Task: estimate the LAK ΔSCF on r2SCAN geometries result for a Zn atom (neighbours O at 1.94, 1.96 and 1.98 Å; H at 1.64 Å; nearest metal Zn at 2.85 Å; 1.64 Å from the defect) at interstitial H (charge -1; as H on metal; nearest metals Zn at 1.6 Å, In at 2.1 Å, Zn at 2.1 Å, Ga at 3.0 Å and In at 3.2 Å) in amorphous InGaZnO4 of low density (4.75 g/cm³) (remark: not checked against measurements; a learned potential made the glass; usually not the lowest form at this charge; without the cell's charged background, about 0.2 eV higher per unit of positive charge).
Answer: ΔEB(Zn 2p) with respect to the pristine-film Zn average -0.30 eV